At the r2SCAN+rVV10 level, a C atom (in C6H18N3Sn; bonded to 3 H and N; one of 6 alike) of reacted Sn(NMe2)4 (split into C6H18N3Sn (on Ru) and C2H6N (on Ru)) on clean Ru(0001) (adsorbed at an areal density of 0.99/nm²) (remark: other products may be lower) shows a d_min(C–H) of 1.09 angstrom, a d_max(C–H) of 1.11 angstrom, an interatomic distance between bonded C and N atoms of 1.46 angstrom and a vertical distance above the highest heavy atom of the adsorbate-free surface of 2.9 angstrom.

At the r2SCAN+rVV10 level, a C atom (bonded to 2 H, C and Zn, and to Mo of the surface) of intact adsorbed ZnEt2 on Mo(110) with half a monolayer of O adsorbed at three-fold hollows in a (2×1) pattern (adsorbed at an areal density of 0.89/nm²) (remark: at best metastable, as a reacted form is lower) shows a d_min(C–H) of 1.10 angstrom, a d_max(C–H) of 1.12 angstrom, an internuclear distance of the carbon-carbon bond of 1.52 angstrom, an interatomic distance between bonded C and Zn atoms of 2.06 angstrom, a d(C–Mo_surf) of 2.56 angstrom and a vertical distance above the highest heavy atom of the adsorbate-free surface of 1.5 angstrom.